First-principles data

DD-r2SCAN run on monoclinic hafnium oxide, S_O, 3-coordinate O site, mean O–Hf bond length 2.08 Å, spin-only moments 0 μB (charge +6) and 1 μB (charge +5), charge +6 in a higher-lying local minimum (remark: it has rearranged away from the named sites; the same atoms are lower as another defect; one charge is never the lowest (negative U); an unsure charge correction; such values missed their lab check) finished: vertical photoluminescence energy for electron capture at charge +6 = 2.37 eV